| crystal | symmetry | theory | calculated band gap [eV] |
|---|---|---|---|
| Na2MnF4 | I4/mmm | HSE06 | 3.81 |